BEEF-vdW gives neutral cobalt on the nickel site (next to 4 Cu and 8 Ni) in Co1 Cu1 Ni1 [P4mm, no. 99] (supercell size: 54 atoms) (remark: doubtful) a net spin moment of the cell of 40.66 μB.
SCAN+rVV10 predicts that a silver-on-lead substitution (7-fold site) in O9 Pb3 Ti1 Zr2 [Cm, no. 8] (1/9 substitution) has a net spin moment of the cell of 0.999 μB and a largest spin moment on one atom of 0.327 μB.